Calculated properties

Ga4TeSe3 (Cm), +1.6% uniaxial strain along [010]
functional: rev-vdW-DF2
volume: 27 Å³ per atom

silver cadmium sulfide (Ag2CdS2) (P21/c, #14)
functional: vdW-DF
volume: 23 Å³ per atom